{"formula": "Th3CN2", "sg": "Immm, #71", "xc": "DFT-PBE", "crystal density [g/cm3]": 11.31, "atomization energy per atom [eV atom⁻¹]": 7.35, "D(EF) [per eV per atom]": 0.41}
{"formula": "Ir2AcB2", "sg": "P6222, #180", "xc": "DFT-PBE", "crystal density [g/cm3]": 13.08, "ΔE vs. competing phases [meV per atom]": 48, "atomization energy per atom [eV atom⁻¹]": 6.80, "D(EF) [per eV per atom]": 0.34}